First-principles data

[PBE] orthorhombic platinum nickel silicide PtNiSi2 [Pmc21], +0.8% equibiaxial strain in (010): unit-cell parameter a = 3.528 Å, cell length b = 11.62 Å, cell parameter along the c axis = 5.445 Å, theoretical density = 9.226 g/cm^3, mean nearest-neighbor separation = 2.360 Å, smallest first-neighbour distance of nickel = 2.333 Å
[r2SCAN] monoclinic ZnMgSiO4 [C2/m], uniaxially strained by -2% along [010] (remark: doubtful): hole eff. mass (directional harmonic avg.) = 3.160 m_e
[rev-vdW-DF2] W4S7Se [P3m1], -2% uniaxial strain along [11-20]: hole eff. mass (directional harmonic avg.) = 0.966 m_e, strain energy = 5.555 meV per atom, uniaxial normal stress (compression negative) = -4.866 GPa
[PBE] rhombohedral TiCd2GeO6 [R3]: electron effective mass m* = 0.35 m_e